Calculated properties

ωB97M-V//ωB97X-D3(BJ) run on gaseous FeH2(CO)⁻, anion of: carbonyldihydridoiron finished: ground-state spin multiplicity = 4
ωB97M-V//ωB97X-D3(BJ) run on gaseous Ru(C6H6)⁻, anion of: (benzene)ruthenium finished: ground-state spin multiplicity = 4